Calculations on Pca2₁ HfO<sub>2</sub> ((111) film at -1% biaxial strain, uniform polarization reversal with oxygen crossing the cation planes, through Pbcm) with r2SCAN+rVV10 yield a mean travel of the anions relative to the cations of 0.671 Å and an effective charge of an anion over its travel of -2.04 e. Calculations on atomic N adsorbed on Al-terminated RuAl(100) with rev-vdW-DF2 (remark: this method missed its lab check) yield a formation energy (against NH3(g) and H2(g)) of 0.23 eV. With r2SCAN ΔSCF on r2SCAN+rVV10 geometries, we obtain for a Cl atom (bonded to Al of the surface; Cl-surface Al 2.13 Å) of the adsorbed product of the step HfCl3* → HfCl2* + Cl* (earlier: HfCl4 dissociates at its bond to Cl) on bare (0001) surface of α-Al<sub>2</sub>O<sub>3</sub> (coverage 0.73 per nm²) (remark: its lab check passed, but had no case like this; the product may have lower forms) a core-level Cl 2p3/2 binding energy (from the vacuum level of the adsorbate-free surface, calibrated to one measured line) of 203.12 eV. Calculations on a complex of a carbon atom occupying an arsenic lattice site and interstitial hydrogen in zinc-blende gallium arsenide (charge 0, C3v symmetry, local vibrational mode: the 3rd highest of 4, 2-fold degenerate) with r2SCAN meta-GGA yield a share of the mode's kinetic energy (on the defect's C) of 0.73, a share of the mode's kinetic energy (on the defect's H) of 0.18, a share of the mode's kinetic energy (on a Ga 2.04 Å from the defect's C, the highest in share of 3 such) of 0.03, a share of the mode's kinetic energy (on a Ga 2.04 Å from the defect's C, the 2nd highest in share of 3 such) of 0.03 and a share of the mode's kinetic energy (on a Ga 2.04 Å from the defect's C, the 3rd highest in share of 3 such) of 0.03. With optB88-vdW//rev-vdW-DF2, we obtain for HI* dissociation to H* and I* on the Ni/Si-terminated NiSi(111) surface (remark: the same calculation in rev-vdW-DF2 missed its lab check; the saddle is mainly another motion than the bond's breaking) an activation barrier from the adsorbed reactant of 0.06 eV and an energy of the transition state relative to the gas-phase reactant of -0.36 eV. With binary-encounter-Bethe (BEB) theory on Hartree-Fock orbitals with an ωB97M-V threshold, we obtain for gaseous In(hfac) (name: (hexafluoroacetylacetonato)indium) (remark: not checked against measurements) a total electron-impact ionization cross section at 10 eV of 0.0667 Å², a total electron-impact ionization cross section at 12 eV of 0.598 Å², a total electron-impact ionization cross section at 15 eV of 1.51 Å², a total electron-impact ionization cross section at 20 eV of 3.51 Å², a total electron-impact ionization cross section at 30 eV of 8.66 Å² and a total electron-impact ionization cross section at 50 eV of 14.9 Å². With B2GP-PLYP-D3(BJ)//ωB97X-D3(BJ), we obtain for gaseous InCl3(NHMe2) (name: trichloro(dimethylamine)indium) (remark: not checked against measurements) a vertical ionization energy of 10.85 eV, an adiabatic ionization energy (the cation is in loosely held pieces) of 9.25 eV, an adiabatic electron affinity of 1.35 eV and an anion vertical detachment energy of 2.62 eV. With r2SCAN on HSE06 geometries, we obtain for a complex of an arsenic atom occupying a silicon lattice site and a nitrogen atom occupying an oxygen lattice site in α-quartz silica (P3<sub>2</sub>21, no. 154) (charge -1, spin 1/2, about C1 symmetry, nucleus: Si with 4 O at 1.61 to 1.62 Å, 3.14 Å from the atom with the most spin) (remark: this charge is never the stable one; the isotropic part lacks core polarization) an isotropic ²⁹Si hyperfine coupling a of -25.9 MHz and an axial ²⁹Si hyperfine coupling b (A∥ = a + 2b) of -1.36 MHz. Calculations on O at the Σ5 (001) twist grain boundary in bcc Mo (one solute atom per 0.99 nm²) with r2SCAN meta-GGA (remark: only its sign was checked against measurements) yield a Rice-Wang change in the work of separation per solute atom (negative if embrittling) (solute at its most stable site on either fracture surface) of -1.19 eV and a change in the work of separation per area (solute at its most stable site on either fracture surface) of -0.19 J/m². With transition-state theory on ωB97M(2)//PBE0-D3(BJ), we obtain for the gas-phase reaction TaF5 + H2O → TaF4(OH) + HF (remark: not checked against measurements; the saddle lies below the separated products; the barrier from the reactants' complex may be much higher) a log10 of the rate per molecule in s⁻¹ under 100 Pa of the co-reactant (200 °C) of 2.4, a log10 of the rate per molecule in s⁻¹ under 100 Pa of the co-reactant (300 °C) of 2.5 and a log10 of the rate per molecule in s⁻¹ under 100 Pa of the co-reactant (400 °C) of 2.6. Calculations on cleavage on the (001) plane of MoSi2 (I4/mmm) (C11b structure, cut between atomic planes 1.33 Å apart, with Si outermost on both sides) with r2SCAN meta-GGA yield a traction (at a rigid opening of 1.4 Å) of 18.7 GPa, a traction (at a rigid opening of 1.9 Å) of 8.02 GPa, a traction (at a rigid opening of 2.6 Å) of 2.69 GPa and a traction (at a rigid opening of 3.6 Å) of 0.72 GPa. Calculations on the initial uptake of MoCl5 after the inhibitor (dimethylamino)trimethylsilane (100 Pa; a full layer wherever it stays) on bare Mo(110) versus amorphous Si3N4 with 4.3 F and 4.3 NH per nm² (precursor at 10 Pa) with transition-state theory on rev-vdW-DF2//r2SCAN+rVV10 (no better than guessing on published processes) (remark: this method missed its lab check on sticking probabilities; first steps on ideal surfaces, not a film's selectivity; one patch of a glass that a learned potential made; the limits are for a further step that takes 1 s or no time; the slab has a lower form; this approach missed its lab check on selectivity; uptake on Mo(110) may be too high) yield a lower limit of log10 of the uptake rate on Mo(110) over that on fluorinated Si3N4 (250 °C) of 1.5, a lower limit of log10 of the uptake rate on Mo(110) over that on fluorinated Si3N4 (400 °C) of 2.2, a lower limit of log10 of the uptake rate on Mo(110) over that on fluorinated Si3N4 (550 °C) of 2.5, a upper limit of log10 of the uptake rate on Mo(110) over that on fluorinated Si3N4 (250 °C) of 4.8, a upper limit of log10 of the uptake rate on Mo(110) over that on fluorinated Si3N4 (400 °C) of 4.7 and a upper limit of log10 of the uptake rate on Mo(110) over that on fluorinated Si3N4 (550 °C) of 4.6. With r2SCAN meta-GGA, we obtain for La-doped polar orthorhombic HfO<sub>2</sub> (Pca2₁) with La on 6.25% of cation sites and charge-compensating vacancies on 1.56% of O sites ((111) film at +1% biaxial strain, one quasi-random Hf30La2O63 cell) (remark: not checked against measurements) a lattice constant a of 5.302 Å, a lattice constant b of 5.079 Å and a lattice constant c of 5.125 Å. With r2SCAN+rVV10, we obtain for 1-hexene adsorbed on Ru(0001) (clean surface) (1.01 nm² cell) a molecular adsorption energy (negative if bound) of -2.16 eV. With optB88-vdW//rev-vdW-DF2, we obtain for SiCl<sub>2</sub>F<sub>2</sub>* dissociation to SiClF<sub>2</sub>* + Cl* over the Ru/Si-terminated CsCl-type RuSi(110) slab (remark: the same calculation in rev-vdW-DF2 missed its lab check) an activation barrier from the adsorbed reactant of 0.73 eV and an energy of the transition state relative to the gas-phase reactant of 0.30 eV. With rev-vdW-DF2, we obtain for the decomposition of CH<sub>2</sub>NH* into CHNH* and H* over Si/Ti-terminated TiSi<sub>2</sub>(131) in the C54 phase (lattice constants ordered a < b < c) a C-H distance in the transition state (breaking bond) of 1.68 Å, a magnitude of the transition state's imaginary frequency (rigid slab) of 888 cm-1, a net Bader charge on the adsorbate in the transition state of -1.44 e and a zero-point correction to the forward barrier of -0.17 eV.